Calculated properties

Formula; Case; Method; Shortest Co-Al distance from the solute [Å]; Shortest Co-Sc distance from the solute [Å]; Hirshfeld magnetic moment of the Co solute [μB]; Voronoi volume of the Co solute [Å³]
Co substituting for Al at the Σ3 (112)[1-10] symmetric tilt grain boundary in L12 Al3Sc; most stable site, one solute atom per 1.64 nm²; r²SCAN; 2.53; 2.70; 1.13; 14.7